Computed values

Formula & Theory & Remark & Thermochemical reaction threshold ΔE(0 K) [eV] \\
\hline
gas-phase ion-pair dissociation e⁻ + RhH(CO)3 → Rh(CO)3⁺ + H⁻ + e⁻ & r²SCAN-D4//ωB97X-D3(BJ) & not checked against measurements & 10.00 \\
gas-phase electron-impact dissociative ionization e + SiCl2I2 → SiClI2⁺ + Cl + 2e & ωB97M-V//ωB97X-D3(BJ) & not checked against measurements & 11.84 \\